Al3Sc in Pm-3m, L12 structure, in tension along [211], other stresses relaxed by r2SCAN meta-GGA (remark: past the first instability in r2SCAN) -> minimum eigenvalue of the acoustic tensor at 17.5% tensile strain 16.5 GPa, minimum eigenvalue of the acoustic tensor at 20% tensile strain 11.6 GPa
zirconium nitride (ZrN) in Fm-3m, relaxed [100] tensile loading at a fixed hydrostatic pressure of −2 GPa, stress and strain measured from equilibrium at that pressure by r2SCAN meta-GGA (remark: past the first instability in r2SCAN) -> minimum eigenvalue of the acoustic tensor at 10% tensile strain 63.5 GPa
cobalt aluminide (CoAl) in Pm-3m, (110)[001] shear with a fixed superimposed hydrostatic pressure of 4 GPa, other stresses relaxed to their hydrostatic values, stress and strain in excess of the hydrostatic preload by r2SCAN meta-GGA (remark: run without spin, though a magnetic state lies lower at the highest stress) -> minimum eigenvalue of the acoustic tensor at 24.5% shear strain 8.1 GPa
tantalum trialuminide (TaAl3) in I4/mmm, D0₂₂ structure, uniaxial strain normal to (100), lateral dimensions fixed by r2SCAN meta-GGA -> minimum eigenvalue of the acoustic tensor at 12% tensile strain 37.4 GPa, minimum eigenvalue of the acoustic tensor at 15% tensile strain 17.2 GPa
CaO in Fm-3m, in tension along [110], other stresses relaxed by r2SCAN meta-GGA (remark: past the first instability in r2SCAN) -> minimum eigenvalue of the acoustic tensor at 17.5% tensile strain 7.2 GPa, minimum eigenvalue of the acoustic tensor at 20% tensile strain 0.0 GPa, minimum eigenvalue of the acoustic tensor at 22.5% tensile strain -6.0 GPa
pentatungsten trisilicide (W5Si3) in I4/mcm, structure type W5Si3, tensile axis ∥ [001], other σij = 0 by r2SCAN meta-GGA -> minimum eigenvalue of the acoustic tensor at 5% tensile strain 78.4 GPa
ruthenium (Ru) in Fm-3m, stretched along [110], otherwise unconstrained by r2SCAN meta-GGA (remark: past the first instability in r2SCAN) -> minimum eigenvalue of the acoustic tensor at 5% tensile strain 112.9 GPa, minimum eigenvalue of the acoustic tensor at 7.5% tensile strain 108.8 GPa, minimum eigenvalue of the acoustic tensor at 12.5% tensile strain 48.0 GPa
CdTe in F-43m, in uniaxial strain normal to (100), lateral lattice held by r2SCAN meta-GGA -> minimum eigenvalue of the acoustic tensor at 24% tensile strain 4.1 GPa